Calculated properties

BaAuSeF (P4/nmm), on the lattice of BaAgSeF | DFT-PBEsol | single-crystal elastic constant C44: -67.48 GPa
Li₂CaGeSe₄ (I4̄2m, no. 121), using the Li₂PbGeSe₄ cell parameters | evGW@r2SCAN | theoretical minimum direct band gap: 3.057 eV
ZnVO3 (C2/c), spins ferromagnetic | DFT-r2SCAN | enthalpy of formation: -2.2 eV/atom
Rh5NiAl6 (Cmmm) | r2SCAN+rVV10 | theoretical VBM–CBM gap: 0.0 eV